Simulation summary

When the reaction Rh(EtCp)(cod)* → Rh(cod)* + (EtCp)* on Rh(111) precovered with 5.7 CO per nm² (1.57 nm² cell, cod: 1,5-cyclooctadiene) is calculated with harmonic transition-state theory on r2SCAN+rVV10//rev-vdW-DF2 (remark: the same calculation in rev-vdW-DF2 missed its lab check on clean surfaces' barriers; the saddle is mainly another motion than the bond's breaking; the slab's lower magnetic state isn't used; may be too fast, as any rise to the separated fragments isn't counted), the 200 °C forward rate constant, log10(k/s⁻¹) is 9.5, the 300 °C forward rate constant, log10(k/s⁻¹) is 10.0 and the 400 °C forward rate constant, log10(k/s⁻¹) is 10.4.

We ran binary-encounter-Bethe (BEB) theory on G0W0 levels//ωB97X-D3(BJ) on gaseous In(acac)3 (name: tris(acetylacetonato)indium) (remark: not checked against measurements) and found that its Maxwellian electron-impact ionization rate coefficient at Te = 2 eV is 1.5e-15 m³/s, its Maxwellian electron-impact ionization rate coefficient at Te = 3 eV is 1.1e-14 m³/s, its Maxwellian electron-impact ionization rate coefficient at Te = 5 eV is 6.7e-14 m³/s and its Maxwellian electron-impact ionization rate coefficient at Te = 10 eV is 3.5e-13 m³/s.